Simulation summary

Pt4Cu3Al3 (11-20) in P3m1, trigonal, 4.2 Å film / PBEsol / specific surface energy 1.5 J m-2
Pd2CuAs in Fm-3m, cubic, neutral antisite Pd on the As sublattice, 32-atom cell, from the pure elements / r2SCAN (remark: doubtful) / defect formation enthalpy ΔH_f 0.1 eV
W4C3 in I4/mmm, Si substituting for C (site 2 of 2), 1 in 15 / HSE06 / density of states within about 0.4 eV of the Fermi energy 0.325 states/eV per atom
CoCu4, thin (0001)-oriented layer, about 10 Å thick ({111} on the underlying cubic axes), with Ag for the outermost Cu / WC / workfunction 4.8 eV
Ba4GeBr4 (001) in C2/m, monoclinic, 10.0 Å film / r2SCAN / conduction band minimum below the vacuum level 2.3 eV
CrNi3Te4 in P-43m, cubic, neutral antisite Cr on the Te sublattice, 32-atom cell, from the pure elements / PBEsol / defect formation enthalpy ΔH_f 3.8 eV
Ti2NbCo (110) in P4/mmm, tetragonal, 4.2 Å film / r2SCAN / specific surface energy 2.0 J m-2
Zr2TiSiO8 in Cmm2, orthorhombic, neutral Zr monovacancy (site 2 of 2), 48-atom cell / r2SCAN (remark: doubtful: two programs disagree under PBEsol) / M_tot per cell 2 μB
Pd6InSn7 in Cm, monoclinic / PET-OMAD-S (machine-learned potential) / volume 21 A^3/atom
Mo2RhNi (100) in I4/mmm, tetragonal, 5.6 Å film / r2SCAN / mean nearest-neighbour distance 2.591 angstrom / film thickness measured between the outermost atomic centers 3.628 angstrom / minimum atomic pair distance r_min 2.552 angstrom
ordered Sc0.5In0.5N in Pmc21, orthorhombic / HSE06 / theoretical largest spacing between adjacent energy levels near the Fermi level 2.804 eV / theoretical energy gap between occupied and unoccupied states 2.804 eV
FeIr2Ni8 (110) in C2/m, monoclinic, 10.3 Å film / r2SCAN / net spin moment 1.0 μ_B/atom
Sn2SiGeO8 in I-4m2 / HSE06 / E_f -1.9 eV/atom
AuAlS2 (010) in P2/c, monoclinic, 14.1 Å film / HSE03 / theoretical bandgap 2.2 eV
ordered ZrS0.5Se0.5Te in Pm, monoclinic / rVV10 / density of states within about 0.2 eV of the Fermi energy 0.223 states/eV per atom
NiCu3 in I4/mmm, tetragonal, neutral H in an interstitial position, 32-atom cell, Cu-rich / PBEsol / defect formation enthalpy ΔH_f -0.1 eV
ordered W0.5Mo0.5Ru3 (10-11) in P-3m1, trigonal, 8.3 Å film / HSE06 / theoretical bandgap 0.0 eV
CaHgI2 in R-3m, (11-20) surface, 6.6 Å film / WC / ionization potential (IP) 4.6 eV
Ruddlesden-Popper Ba2ZrO4 in I4/mmm, C substituting for O (next to 2 Zr), 1 in 20 / r2SCAN+D3(BJ)-ATM (remark: doubtful: differences from other cells or methods may come from unequal k-meshes, smearings or other settings) / largest on-site spin moment 1.160 μB
Mg4SnSiO8 in C2/m, neutral O vacancy (next to 3 Mg and 1 Si), 28-atom cell / HSE06 / theoretical largest spacing between adjacent energy levels near the Fermi level 2.379 eV / theoretical energy gap between occupied and unoccupied states 1.797 eV
YCu4Al2 (101) in I4/mmm, tetragonal, 11.9 Å film / WC / density of states within about 0.2 eV of the Fermi energy 0.347 states/eV per atom
MnPt3O6 in Cmmm, orthorhombic, neutral Pt monovacancy (6-fold site), 30-atom cell / HISS (remark: not the ground state; doubtful: the result may have an error that comes from the set-up or the analysis) / largest on-site spin moment 3.887 μB
Al8NP7 in P-4m2, neutral O interstitial, 64-atom cell / HSE06 / theoretical largest spacing between adjacent energy levels near the Fermi level 1.714 eV / theoretical energy gap between occupied and unoccupied states 1.714 eV
HfSn2S3Se3 in R3, rhombohedral / rVV10 / E_f -0.7 eV/atom